| crystal | symmetry | case | method | surface energy σ [J m⁻²] |
|---|---|---|---|---|
| AgOF | C2/m | (010) surface, 4.8 Å film | r2SCAN+D3(BJ) | 0.31 |